DFT results

VNbO4 in Cmmm was studied in PBEsol+U, where its density of states N(E) averaged over approximately EF ± 0.4 eV equals 0.370 states/eV per atom, its spin polarization around the Fermi energy equals 80.14 % and its max. atomic spin moment ms equals 1.752 Bohr magnetons.
Within DFT-PBE, the neutral point defect V_Ge (site 5 of 5) in monoclinic ordered Sn0.2Si0.3Ge0.5 in Cm, no. 8 (30 atoms per supercell) is found to have a density of states N(E) averaged over approximately EF ± 0.4 eV of 0.243 states/eV per atom.
Ag5CuSn2 in Pm was studied in DFT (LDA), where its density of states N(E) averaged over approximately EF ± 0.4 eV equals 0.261 states/eV per atom.
Within PBE+D3(BJ), the neutral point defect Vac_Se (site 2 of 2) in hexagonal VSeS in P-6m2, no. 187 (36 atoms per supercell) is found to have a density of states N(E) averaged over approximately EF ± 0.4 eV of 0.532 states/eV per atom, a spin polarization around the Fermi energy of -13.10 %, a net μ_spin per cell of 7.126 Bohr magnetons and a max. atomic spin moment ms of 0.675 Bohr magnetons.
Within DFT-PBEsol, orthorhombic TiW in Cmmm, no. 65 is found to have a density of states N(E) averaged over approximately EF ± 0.4 eV of 1.188 states/eV per atom.
The point defect Al_Ge (next to 5 Ge, 3 Nb and 2 Ta) in orthorhombic Ta2NbGe6 in C222, no. 21 (on 1 of 24 sublattice sites) was studied in DFT-PBE, where its density of states N(E) averaged over approximately EF ± 0.4 eV equals 0.344 states/eV per atom.
Within rSCAN, monoclinic ordered Sn0.25Si0.25Ge0.5 in Pm, no. 6 is found to have a density of states N(E) averaged over approximately EF ± 0.4 eV of 0.043 states/eV per atom.
Within DFT (LDA), the point defect Cl_P in rhombohedral In2TeP in R-3m, no. 166 (on 1 of 7 sublattice sites) is found to have a density of states N(E) averaged over approximately EF ± 0.4 eV of 0.258 states/eV per atom.
Within PBE+D3(BJ), the neutral point defect Mg_Ag (site 1 of 2) in tetragonal MgAg3 in I4/mmm, no. 139 (32 atoms per supercell) is found to have a density of states N(E) averaged over approximately EF ± 0.4 eV of 0.271 states/eV per atom.
trigonal GaAl3N3P in P3m1, no. 156 was studied in DFT-PBEsol, where its density of states N(E) averaged over approximately EF ± 0.4 eV equals 0.074 states/eV per atom.
Within RPBE, As substituting for Si (next to 2 Si and 8 Ta) in Ta3WSi2 in C2 (12.5% As) is found to have a density of states N(E) averaged over approximately EF ± 0.4 eV of 0.636 states/eV per atom.
Within DFT-PBE, orthorhombic Mo3ReS8 in Pmm2, no. 25 is found to have a density of states N(E) averaged over approximately EF ± 0.4 eV of 0.240 states/eV per atom.
The point defect Ga_Si in orthorhombic NbWCSi in Pmm2, no. 25 (on 1 of 8 sublattice sites) was studied in DFT-PBEsol, where its density of states N(E) averaged over approximately EF ± 0.4 eV equals 0.438 states/eV per atom.
Within DFT-PBE, rhombohedral Ti2NP in R-3m, no. 166 (remark: doubtful: the average over energy may be far from the value at the Fermi level itself, and can even change the other way) is found to have a density of states N(E) averaged over approximately EF ± 0.4 eV of 0.450 states/eV per atom.
A neutral N interstitial in NbW2C2N in P3m1 (24-atom cell) was studied in DFT-PBEsol, where its density of states N(E) averaged over approximately EF ± 0.4 eV equals 0.160 states/eV per atom.
Within DFT (LDA), the point defect Cu_Pd in cubic PdSe2 in Pa-3, no. 205 (Cu doping level: 12.5%) is found to have a density of states N(E) averaged over approximately EF ± 0.4 eV of 0.555 states/eV per atom.